Simulation summary

hydroxyl-covered monoclinic HfO2(-111) with OH densities of 2.3 nm⁻² (terminal) and 2.3 nm⁻² (bridging), N atom (bonded to 2 C, and to Hf of the surface) of intact adsorbed imidazole, θ = 0.76 nm⁻² by r2SCAN ΔSCF on r2SCAN+rVV10 geometries (remark: its lab check passed, but had no case like this) → N 1s XPS binding energy referred to the vacuum level of the surface before adsorption and calibrated to a single measured peak 405.07 eV
(101) surface of α-cristobalite SiO2 with a single-silanol density of 4.9 nm⁻², N atom (in C6H18HfMgN3O; bonded to 2 C, Hf and Mg) of the adsorbed product of the step Mg-O-H* + Hf(NMe2)4 → Mg-O-Hf(NMe2)3* + HNMe2 (earlier: MgCp2 binds at O-H and loses Cp as CpH, then H2O replaces the grafted group's Cp with OH, releasing CpH), θ = 0.61 nm⁻² by PBEsol ΔSCF on r2SCAN+rVV10 geometries (remark: its lab check passed, but had no case like this; the product may have lower forms) → N 1s XPS binding energy referred to the vacuum level of the surface before adsorption and calibrated to a single measured peak 404.07 eV
clean β-Si3N4(0001) surface, N atom (in C2H6N; bonded to 2 C, and to Si of the surface) of the adsorbed product of the step SiMe3(NMe2) → SiMe3* + NMe2*, θ = 0.67 nm⁻² by HSE06 ΔSCF on r2SCAN+rVV10 geometries (remark: its lab check passed, but had no case like this; the surface is metastable, as it has a lower form; the product may have lower forms) → N 1s XPS binding energy referred to the vacuum level of the surface before adsorption and calibrated to a single measured peak 403.78 eV, nitrogen 1s core-electron binding energy shift (ΔCEBE) from the same level in the substrate 1.12 eV
bare Mo(110) slab, N atom (in C4H12NSi; bonded to 2 C and Si, and to Mo of the surface) of reacted SiMe3(NMe2) (split into C4H12NSi (on Mo) and CH3 (on Mo)), θ = 0.89 nm⁻² by PBEsol ΔSCF on r2SCAN+rVV10 geometries (remark: its lab check passed, but had no case like this; other products may be lower) → Fermi-referenced N 1s XPS binding energy calibrated to a single measured peak 399.27 eV
4H-SiC/SiO2 heterostructure formed on the polar faces, added N atom (bonded to 1 C at 1.28 Å and 1 Si at 1.67 Å with an angle of 126°; 4.2 Å into the 4H-SiC from the interface at the Si face (0001) of 4H-SiC) at a C vacancy with 3 N in place of 3 Si beside it (charge -3; 3.8 Å into the 4H-SiC from the interface at the Si face (0001) of 4H-SiC) in a stack by PBEsol ΔSCF on HSE06 geometries (remark: atoms' shifts narrowly missed their lab check; one small model of the interface; includes a wider rearrangement of the stack; atoms move off their sites) → N 1s core-electron binding energy (CEBE) from the 4H-SiC VBM, with one-line calibration to experiment 394.64 eV
Ru(0001) with one hcp-bound O atom per four top-layer Ru atoms (2×2 periodicity), N atom (bonded to 2 C and Sn; one of 2 alike) of intact adsorbed Sn(NMe2)4, θ = 0.99 nm⁻² by PBEsol ΔSCF on r2SCAN+rVV10 geometries (remark: its lab check passed, but had no case like this; at best metastable, as a reacted form is lower; a bond of the surface opens) → Fermi-referenced N 1s XPS binding energy calibrated to a single measured peak 397.30 eV
bare TiN(100), surface N atom (bonded to 5 Ti, and to Hf of the adsorbate; 0.2 Å above the adsorbate-free surface's top heavy atom) beside intact adsorbed HfBr4, coverage 0.86 per nm² by r2SCAN ΔSCF on r2SCAN+rVV10 geometries (remark: its lab check passed, but had no case like this) → Fermi-referenced N 1s XPS binding energy calibrated to a single measured peak 397.71 eV, nitrogen 1s core-electron binding energy shift (ΔCEBE) from the same level in the substrate 0.49 eV, initial-state contribution to the N 1s core-level shift relative to the substrate peak 0.41 eV, final-state component of the N 1s CLS (referenced to the substrate line) 0.08 eV
adsorbate-free Si(100) with buckled Si-Si dimers in a p(2×2) arrangement, N atom (in C4H10N; bonded to 2 C, and to Si of the surface) of reacted SiH3(NEt2) (split into SiH3 (on Si) and C4H10N (on Si)), θ = 0.85 nm⁻² by HSE06 ΔSCF on r2SCAN+rVV10 geometries (remark: its lab check passed, but had no case like this; other products may be lower) → N 1s XPS binding energy referred to the vacuum level of the surface before adsorption and calibrated to a single measured peak 402.94 eV